Computed values

Within revM06, a vanadium-for-Zn substitution in TeZn (V doping level: 12.5%) is found to have a net μ_spin per cell of 3 Bohr magnetons and a maximum local spin moment of 2.687 Bohr magnetons.